Task: estimate the r2SCAN meta-GGA result for monoclinic Hg2PdPuO6 [C2/m, no. 12].
Answer: nearest neighbours (Pu–O) 1.89 Å, nearest neighbours (Pd–O) 1.99 Å and nearest neighbours (Hg–O) 2.18 Å

Task: estimate the r²SCAN+U result for trigonal Ni2MnF6 [P-31m, no. 162].
Answer: bulk modulus 103 GPa

Q: What does r2SCAN meta-GGA give for Hf3Pd [P4/mmm]?
A: The permittivity at 633 nm (ε1) is -8.9 and the permittivity at 633 nm (ε2) is 28.

Q: What does r²SCAN+rVV10 give for triclinic C12H8Hg2I4N6 [P-1, no. 2]?
A: The calculated band gap is 1.20 eV.

Q: What does r²SCAN+rVV10 give for 2H-vanadium ditelluride?
A: The bulk modulus is 37 GPa.

Task: estimate the r2SCAN meta-GGA result for monoclinic K2Y4Cu4S9 [C2/m, no. 12].
Answer: volume 21.2 Å³/atom

Task: estimate the r2SCAN meta-GGA result for monoclinic SrAu2(SO4)4 [C2/m, no. 12].
Answer: volume 15.3 Å³/atom

Task: estimate the r2SCAN meta-GGA result for Ba4Ag2Zn [I4/mmm].
Answer: electrons per atom (filled shells, Ba 5p) 6.0, band centre from the Fermi level (filled shells, Ba 5p) -14.46 eV, electrons per atom (filled shells, Ag 4d) 9.9, band centre from the Fermi level (filled shells, Ag 4d) -4.87 eV, electrons per atom (filled shells, Zn 3d) 10 and band centre from the Fermi level (filled shells, Zn 3d) -7.20 eV

Task: estimate the r2SCAN meta-GGA result for tetragonal TiMnRuGe [I-4m2, no. 119].
Answer: mean Bader charge (Ti) 1.29 e, mean Bader charge (Mn) 0.31 e, mean Bader charge (Ru) -1.09 e and mean Bader charge (Ge) -0.50 e

Task: estimate the r2SCAN meta-GGA result for KEu(NH2)4 [C2/c].
Answer: volume 11.5 Å³/atom

Q: What does r2SCAN meta-GGA give for TiPd6Bi [P4/mmm]?
A: The volume is 16.0 Å³/atom.

Q: What does r²SCAN+U+rVV10 give for RbVBr5 [Imm2]?
A: The net magnetic moment is 0.14 μB/atom.

Q: What does r2SCAN meta-GGA give for Ca4InGa2 [R-3m]?
A: The states at the Fermi level per eV per atom of its element (Ca 3d) is 0.24, the states at the Fermi level per eV per atom of its element (In 5s) is 0.11, the states at the Fermi level per eV per atom of its element (In 5p) is 0.14, the states at the Fermi level per eV per atom of its element (Ga 4s) is 0.008 and the states at the Fermi level per eV per atom of its element (Ga 4p) is 0.74.

Q: What does r2SCAN meta-GGA give for hexagonal Ti4SiAsN2 [P-6m2, no. 187]?
A: The electrons per atom (filled shells, Ti 3d) is 2.8, the band centre from the Fermi level (filled shells, Ti 3d) is -2.89 eV, the electrons per atom (filled shells, Si 3p) is 2.9, the band centre from the Fermi level (filled shells, Si 3p) is -3.44 eV, the electrons per atom (filled shells, As 4s) is 1.6 and the band centre from the Fermi level (filled shells, As 4s) is -11.84 eV.

Task: estimate the r²SCAN+rVV10 result for C13H14BrNO4 [C2].
Answer: nearest neighbours (C–H) 1.08 Å, nearest neighbours (C–O) 1.21 Å, nearest neighbours (O–N) 1.22 Å, nearest neighbours (C–C) 1.39 Å and nearest neighbours (C–Br) 1.90 Å

Task: estimate the r²SCAN+rVV10 shifted to the HSE06 gap result for rhombohedral CdIn4As4S [R3m, no. 160].
Answer: calculated onset above band gap 0.06 eV, onset of direct absorption at 10 per μm 2.19 eV, direct absorption at 589 nm 8.8 per μm and efficiency of an ideal solar cell 0.5 μm thick by direct absorption 12.5 %